{"formula": "low quartz (SiO2)", "case": "Ag_i, μ_i = μ_i(pure element) for every species", "xc": "r2SCAN with HSE06 band edges", "remark": "a lower state may be missing; not checked against measurements", "formation energy for E_F in the middle of the band gap [eV]": 2.64, "lowest-formation-energy charge state at midgap [e]": 1}
{"formula": "face-centered cubic Li", "xc": "r2SCAN + Boltzmann transport with electron-phonon scattering", "remark": "this method missed its lab check on Hall coefficients for a constant mean free path", "ordinary Hall coefficient R_0 in the weak-field limit at 295 K (negative for electron-like carriers) [×10⁻¹⁰ m³/C]": -1.26, "μ_Hall (T = 295 K, e-ph scattering only) [cm²/Vs]": 14}
{"formula": "amorphous In-Ga-Zn-O (In:Ga:Zn = 1:3:2)", "case": "H atom (of a hydroxyl; nearest O at 1.007 and 1.65 Å; its O has Ga at 1.88 Å (which has 4 O), In at 2.14 Å (5 O)) at interstitial H (charge +1; as a hydroxyl; nearest metals Ga at 2.4 Å, In at 2.7 Å, In at 2.7 Å, Ga at 3.0 Å and Zn at 3.3 Å)", "xc": "LAK on r2SCAN geometries", "remark": "such values missed their lab check, which had only other elements; a learned potential made the glass", "²H quadrupolar coupling constant (C_Q) [MHz]": 0.175, "electric field gradient asymmetry parameter": 0.08}
{"formula": "loss of one F atom from adsorbed WOF3 to the W(110) surface, leaving WOF2* and F*", "xc": "rev-vdW-DF2", "stretched W-F bond length in the TS geometry (bond breaking) [Å]": 2.53, "magnitude of the imaginary frequency at the transition state in the rigid-slab approximation [1/cm]": 81, "net adsorbate charge at the transition state from Bader analysis [e]": -1.34, "zero-point energy correction to the forward activation energy [eV]": -0.02}